LDA gives As4Ga6NP (No. 8) an energy of mixing from Ga3PAs2 and Ga3NAs2 in the Cm structure of 18.56 meV/atom.